DFT results

Pt2Se3Te (P2/m)
functional: rVV10
density of states within about 0.4 eV of the Fermi level: 0.340 states/eV per atom

A15 Nb3Te, arsenic substituting for niobium, 8.33% As
functional: DFT-PBEsol
density of states within about 0.4 eV of the Fermi level: 0.605 states/eV per atom